Calculated properties

When a (110) slab of AlCuZr₄ [P4/mmm] is calculated with r²SCAN, the work function φ is 3.82 eV.
When a (111) slab of V₆SiSb [Pm3̄] is calculated with r²SCAN, the work function φ is 4.02 eV.
When the (100) surface of Sr3Mg2In9 [Immm] is calculated with r²SCAN, the work function φ is 3.80 eV.
When a (0001) slab of Os₃Re [P6₃/mmc] is calculated with r²SCAN, the work function φ is 5.13 eV.
When a (101) slab of Rh₃BaSi₂ [Imma] is calculated with r²SCAN, the work function φ is 2.89 eV.
We ran r²SCAN+rVV10 on the (10-11) surface of Ba3Sn2 [R-3] and found that its work function φ is 2.68 eV.
We ran r²SCAN on a (105) slab of NiV [I4₁/amd] and found that its work function φ is 3.76 eV.
When the (221) surface of L12 ScAl3 [Pm-3m] is calculated with r²SCAN+rVV10, the work function φ is 4.09 eV.
We ran GGA-PBEsol on a (223) slab of Sn₆PdSr₂ [Cmce] and found that its work function φ is 3.75 eV.
We ran r²SCAN on a (010) slab of In₂Ag₂Sr [Pnma] and found that its work function φ is 3.68 eV.
When the (110) surface of Co2ZnGe [Fm-3m] is calculated with r²SCAN, the work function φ is 4.84 eV.
When a (011) slab of MnMoZr [Imma] is calculated with r²SCAN, the work function φ is 3.21 eV.
When the (121) surface of Sc3Cu4Si4 [Immm] is calculated with r²SCAN, the work function φ is 4.32 eV.
When a (112) slab of ZnPt₄Ni₃ [I4/mmm] is calculated with r²SCAN, the work function φ is 4.70 eV.
We ran r²SCAN+rVV10 on a (100) slab of RhSbAs [P2₁/c] and found that its work function φ is 4.95 eV.
We ran r²SCAN on a (101̄4) slab of HfScN₂ [R3̄m] and found that its work function φ is 1.92 eV.